adsorbate-free Ru(0001) compared to AlN(0001) with its top-layer Al atoms fully covered by NH2 and NH3 in a 3:1 ratio, initial uptake of tricarbonyl(trimethylenemethane)ruthenium after the inhibitor acetylacetone (enol) (100 Pa; a full layer wherever it stays), precursor gas at 10 Pa by transition-state theory on r2SCAN+rVV10 (no better than guessing on published processes) (remark: this method missed its lab check on sticking probabilities; first steps on ideal surfaces, not a film's selectivity; this approach missed its lab check on selectivity; uptake on AlN may be too low; uptake on Ru(0001) is rough) => orders of magnitude by which uptake on Ru(0001) is faster than on AlN at 150 °C 11.9, orders of magnitude by which uptake on Ru(0001) is faster than on AlN at 250 °C 9.4, orders of magnitude by which uptake on Ru(0001) is faster than on AlN at 350 °C 7.7